Computed values

Compound; Case; Method; Remark; Result
amorphous SiO2 with a surface OH concentration of 4.1 per nm²; reaction O-H* + Si(nPr)Cl3 → O-Si(nPr)Cl2* + HCl (first ligand exchange), 1.45 nm² cell; RPBE//r2SCAN+rVV10; "r2SCAN+rVV10 missed its lab check on barriers; a higher saddle may lie on the way; one patch of a glass that a learned potential made"; "activation barrier (from the adsorbed state) 1.02 eV; transition-state energy (relative to the separated reactants) 1.44 eV; reverse barrier (from the adsorbed products) 1.36 eV; overall barrier (largest rise from any state to a later one, desorption included) 1.44 eV"
Si(100)-(2×1):H with one H per dimer atom; "etch step (*Si)2(*SiH)SiF + HF(g) → (*Si)(*SiH)SiF2 + *SiH (HF breaking the Si-Si back bond; biaxially strained by +2%), 1.23 nm² cell"; RPBE//r2SCAN+rVV10; r2SCAN+rVV10 missed its lab check on barriers; "activation barrier (from the adsorbed state) 1.55 eV; transition-state energy (relative to the separated reactants) 1.46 eV; reverse barrier 1.89 eV"
otherwise H-passivated Ge(001)-2×1 surface; reaction CH3* + H* → CH4(g) (recombinative desorption) at the two atoms of one dimer (Ge-CH3 and Ge-H), 2.56 nm² cell; r2SCAN+rVV10; this method missed its lab check on barriers; "activation barrier 2.40 eV; reverse barrier (from the adsorbed products) 1.51 eV"
bare W(110); "reaction C4H10N* → C4H9* + HN* at a full inhibitor layer of butylamine (bound by BuNH2 → C4H10N* + ½ H2; 6.1 per nm²), 1.48 nm² cell"; optB88-vdW//r2SCAN+rVV10; r2SCAN+rVV10 missed its lab check on layers' densities and losses; activation barrier 1.40 eV